First-principles data

1. 3C-SiC in F-43m, Er on Si's site, charge -1, no free-carrier scattering, 1e20 defects/cm³: r2SCAN + T-matrix and Boltzmann transport (remark: this method missed its lab check on dopants that give free carriers) mean rate of pure mass-difference scattering of phonons by defects at 2 THz 2.4 ns⁻¹, mean rate of pure mass-difference scattering of phonons by defects at 3 THz 26 ns⁻¹, mean rate of pure mass-difference scattering of phonons by defects at 4 THz 370 ns⁻¹, mean rate of pure mass-difference scattering of phonons by defects at 6 THz 160 ns⁻¹, mean rate of pure mass-difference scattering of phonons by defects at 8 THz 68 ns⁻¹, mean rate of pure mass-difference scattering of phonons by defects at 12 THz 62 ns⁻¹
2. wurtzite zinc oxide in P6₃mc, No. 186, arsenic substituting for oxygen (As_{O}), neutral, 1 unpaired electron, 1e20 defects/cm³: PBEsol (partly with r2SCAN force constants) + T-matrix and Boltzmann transport (remark: the same calculation in r2SCAN missed its lab check; leaves out scattering by the defect's spin or reorientation; sensitive to a small gap between the defect's levels) mean rate of pure mass-difference scattering of phonons by defects at 1.5 THz 0.92 ns⁻¹, mean rate of pure mass-difference scattering of phonons by defects at 2 THz 3.8 ns⁻¹, mean rate of pure mass-difference scattering of phonons by defects at 3 THz 13 ns⁻¹, mean rate of pure mass-difference scattering of phonons by defects at 4 THz 7.5 ns⁻¹
3. cubic diamond (carbon), platinum substitutional (Pt_{C}), charge +1, 1 unpaired electron, no free-carrier scattering, 1e20 defects/cm³: HSE06 (partly with r2SCAN force constants) + T-matrix and Boltzmann transport (remark: the same calculation in r2SCAN missed its lab check on dopants that give free carriers; leaves out scattering by the defect's spin or reorientation; rough, as its electronic state depends on the k-points; the force constants are rough) mean rate of pure mass-difference scattering of phonons by defects at 4 THz 30 ns⁻¹, mean rate of pure mass-difference scattering of phonons by defects at 6 THz 1600 ns⁻¹, mean rate of pure mass-difference scattering of phonons by defects at 8 THz 230 ns⁻¹, mean rate of pure mass-difference scattering of phonons by defects at 12 THz 76 ns⁻¹, mean rate of pure mass-difference scattering of phonons by defects at 16 THz 55 ns⁻¹, mean rate of pure mass-difference scattering of phonons by defects at 24 THz 75 ns⁻¹
4. wurtzite aluminum nitride, nickel substituting for aluminum (Ni_{Al}), neutral, 3 unpaired electrons, 1e20 defects/cm³: HSE06 (partly with r2SCAN force constants) + T-matrix and Boltzmann transport (remark: the same calculation in r2SCAN missed its lab check; leaves out scattering by the defect's spin or reorientation) mean rate of pure mass-difference scattering of phonons by defects at 2 THz 0.18 ns⁻¹, mean rate of pure mass-difference scattering of phonons by defects at 3 THz 1.1 ns⁻¹, mean rate of pure mass-difference scattering of phonons by defects at 4 THz 4.9 ns⁻¹, mean rate of pure mass-difference scattering of phonons by defects at 6 THz 72 ns⁻¹, mean rate of pure mass-difference scattering of phonons by defects at 8 THz 54 ns⁻¹, mean rate of pure mass-difference scattering of phonons by defects at 12 THz 44 ns⁻¹
5. indium gallium zinc oxide (ZnInGaO₄) in R3m, No. 160, platinum substituting for zinc (Pt_{Zn}), ordered model, charge +2, 2 unpaired electrons, no free-carrier scattering, 1e20 defects/cm³: PBEsol (partly with r2SCAN force constants) + T-matrix and Boltzmann transport (remark: the same calculation in r2SCAN missed its lab check on dopants that give free carriers; leaves out scattering by the defect's spin or reorientation; the real, disordered material conducts heat much less well) mean rate of pure mass-difference scattering of phonons by defects at 0.5 THz 0.024 ns⁻¹, mean rate of pure mass-difference scattering of phonons by defects at 1 THz 0.52 ns⁻¹, mean rate of pure mass-difference scattering of phonons by defects at 1.5 THz 5.0 ns⁻¹, mean rate of pure mass-difference scattering of phonons by defects at 2 THz 84 ns⁻¹, mean rate of pure mass-difference scattering of phonons by defects at 3 THz 54 ns⁻¹, mean rate of pure mass-difference scattering of phonons by defects at 4 THz 35 ns⁻¹
6. corundum (alumina), carbon substituting for aluminum (C_{Al}), neutral, 1 unpaired electron, C relaxed off the site, 1e20 defects/cm³: r2SCAN + T-matrix and Boltzmann transport (remark: this method missed its lab check; leaves out scattering by the defect's spin or reorientation) mean rate of pure mass-difference scattering of phonons by defects at 2 THz 0.021 ns⁻¹, mean rate of pure mass-difference scattering of phonons by defects at 3 THz 0.11 ns⁻¹, mean rate of pure mass-difference scattering of phonons by defects at 4 THz 0.35 ns⁻¹, mean rate of pure mass-difference scattering of phonons by defects at 6 THz 2.1 ns⁻¹, mean rate of pure mass-difference scattering of phonons by defects at 8 THz 9.9 ns⁻¹, mean rate of pure mass-difference scattering of phonons by defects at 12 THz 17 ns⁻¹
7. zinc blende boron nitride, oxygen substituting for nitrogen (O_{N}), charge +1, no free-carrier scattering, 1e20 defects/cm³: r2SCAN + T-matrix and Boltzmann transport (remark: this method missed its lab check on dopants that give free carriers) mean rate of pure mass-difference scattering of phonons by defects at 3 THz 0.00056 ns⁻¹, mean rate of pure mass-difference scattering of phonons by defects at 4 THz 0.0018 ns⁻¹, mean rate of pure mass-difference scattering of phonons by defects at 6 THz 0.0099 ns⁻¹, mean rate of pure mass-difference scattering of phonons by defects at 8 THz 0.034 ns⁻¹, mean rate of pure mass-difference scattering of phonons by defects at 12 THz 0.24 ns⁻¹, mean rate of pure mass-difference scattering of phonons by defects at 16 THz 1.2 ns⁻¹
8. zinc blende gallium arsenide in F4̄3m, No. 216, phosphorus substituting for gallium (P_{Ga}), charge +1, 1 unpaired electron, no free-carrier scattering, 1e20 defects/cm³: HSE06 (partly with r2SCAN force constants) + T-matrix and Boltzmann transport (remark: the same calculation in r2SCAN missed its lab check on dopants that give free carriers; leaves out scattering by the defect's spin or reorientation; from a small supercell, whose images affect the defect strongly) mean rate of pure mass-difference scattering of phonons by defects at 0.5 THz 0.0032 ns⁻¹, mean rate of pure mass-difference scattering of phonons by defects at 1 THz 0.057 ns⁻¹, mean rate of pure mass-difference scattering of phonons by defects at 1.5 THz 0.38 ns⁻¹, mean rate of pure mass-difference scattering of phonons by defects at 2 THz 2.3 ns⁻¹, mean rate of pure mass-difference scattering of phonons by defects at 3 THz 18 ns⁻¹, mean rate of pure mass-difference scattering of phonons by defects at 4 THz 3.6 ns⁻¹
9. β-silicon nitride, oxygen substituting for nitrogen (O_{N}), 2c (on the threefold axis) N site, charge -1, no free-carrier scattering, 1e20 defects/cm³: PBEsol (partly with r2SCAN force constants) + T-matrix and Boltzmann transport (remark: the same calculation in r2SCAN missed its lab check on dopants that give free carriers; this method makes the pure crystal's conductivity far too high) mean rate of pure mass-difference scattering of phonons by defects at 2 THz 0.00078 ns⁻¹, mean rate of pure mass-difference scattering of phonons by defects at 3 THz 0.0048 ns⁻¹, mean rate of pure mass-difference scattering of phonons by defects at 4 THz 0.010 ns⁻¹, mean rate of pure mass-difference scattering of phonons by defects at 6 THz 0.081 ns⁻¹, mean rate of pure mass-difference scattering of phonons by defects at 8 THz 0.46 ns⁻¹, mean rate of pure mass-difference scattering of phonons by defects at 12 THz 3.9 ns⁻¹
10. cubic indium phosphide in F4̄3m, No. 216, bismuth substituting for phosphorus (Bi_{P}), neutral, 1e20 defects/cm³: r2SCAN + T-matrix and Boltzmann transport (remark: this method missed its lab check) mean rate of pure mass-difference scattering of phonons by defects at 0.5 THz 0.14 ns⁻¹, mean rate of pure mass-difference scattering of phonons by defects at 1 THz 4.8 ns⁻¹, mean rate of pure mass-difference scattering of phonons by defects at 1.5 THz 81 ns⁻¹, mean rate of pure mass-difference scattering of phonons by defects at 2 THz 25 ns⁻¹, mean rate of pure mass-difference scattering of phonons by defects at 3 THz 15 ns⁻¹
11. zinc blende Ge₀.₅Si₀.₅ in F4̄3m, No. 216, boron substituting for germanium (B_{Ge}), ordered model, charge -1, no free-carrier scattering, 1e20 defects/cm³: PBEsol (partly with r2SCAN force constants) + T-matrix and Boltzmann transport (remark: the same calculation in r2SCAN missed its lab check on dopants that give free carriers; the real, disordered material conducts heat much less well) mean rate of pure mass-difference scattering of phonons by defects at 0.5 THz 0.0085 ns⁻¹, mean rate of pure mass-difference scattering of phonons by defects at 1 THz 0.13 ns⁻¹, mean rate of pure mass-difference scattering of phonons by defects at 1.5 THz 0.69 ns⁻¹, mean rate of pure mass-difference scattering of phonons by defects at 2 THz 2.6 ns⁻¹, mean rate of pure mass-difference scattering of phonons by defects at 3 THz 26 ns⁻¹, mean rate of pure mass-difference scattering of phonons by defects at 4 THz 61 ns⁻¹
12. wurtzite gallium nitride, boron substituting for gallium (B_{Ga}), neutral, 1e20 defects/cm³: r2SCAN + T-matrix and Boltzmann transport (remark: this method missed its lab check) mean rate of pure mass-difference scattering of phonons by defects at 1 THz 0.031 ns⁻¹, mean rate of pure mass-difference scattering of phonons by defects at 1.5 THz 0.15 ns⁻¹, mean rate of pure mass-difference scattering of phonons by defects at 2 THz 0.45 ns⁻¹, mean rate of pure mass-difference scattering of phonons by defects at 3 THz 2.1 ns⁻¹, mean rate of pure mass-difference scattering of phonons by defects at 4 THz 6.6 ns⁻¹, mean rate of pure mass-difference scattering of phonons by defects at 6 THz 43 ns⁻¹